First-principles data

1. Si4O5N2 with an amorphous structure, reaction Si-N + NH3 → Si-NH2 + H-N of one molecule with one Si-N bond, at one 1.81 Å bond picked for a low transition state, with the attacked Si bonded to 2 O and 2 N, and the leaving N to 3 Si at angles of 86° and 150° to the bond: PBE0-D3(BJ) on r2SCAN+rVV10 geometries (remark: the same calculation in r2SCAN+rVV10 missed its lab check on reaction energies; a learned potential made the glass) reaction energy (from the free gas and the empty glass, negative if favourable) -0.45 eV
2. an extra In atom in amorphous Ta50Si20N30, relaxed from the largest voids, mean over sites: RPBE on r2SCAN geometries (remark: not checked against measurements; a learned potential made the glass; the glass settled further at some sites) solution energy (against bulk In) 1.79 eV
3. zincblende SiC, Mo_i: DD-RSH-CAM (remark: a lower state may be missing; a further charge may be stable; this method missed its lab check) lowest stable charge 0.00 e
4. hcp Ti: HSE06 (remark: not checked against measurements; the lattice has imaginary phonons at 295 K in one or more functionals) Fermi surface area summed over both spins 23.0 Å⁻², mean Fermi velocity 4.79 ×10⁵ m/s, density of states at the Fermi level 0.529 states/(eV atom)
5. clean TiN(100), MoF6 adsorbed on a full inhibitor layer of 3-hexyne (bound by hexyne → C6H9* + ½ H2; 2.8 per nm²), less one molecule per cell,, 1.78 nm² cell: optB88-vdW//r2SCAN+rVV10 (remark: not checked against measurements; its electronic state is in doubt) molecular adsorption energy (negative if bound) -4.38 eV
6. Zr2Si (space group I4/mcm): PBEsol lattice constant a 6.5533 Å, lattice constant c 5.2675 Å [measured: a = 6.609 Å (tetragonal)]
7. monoclinic ZrO2 (space group P21/c), Sc on Zr's site: r²SCAN (remark: this charge state isn't settled) distance from the Sc atom to its nearest neighbour, O (charge +2) 2.07 Å, displacement of the Sc atom from the lattice site (charge +2) 0.33 Å
8. Si-rich a-SiN:H with 13 at.% H (Si52N56H16 model), reaction Si-N + H2O → Si-OH + H-N of one molecule with one Si-N bond, at one 1.73 Å bond picked as typical, with the attacked Si bonded to 1 H, 2 N and 1 Si, and the leaving N to 3 Si at angles of 108° and 127° to the bond, before the molecule comes: r2SCAN+rVV10 (remark: the glass is a bond-switching model) Bader charge of the attacked Si 1.97 e, Bader charge of the leaving N -2.33 e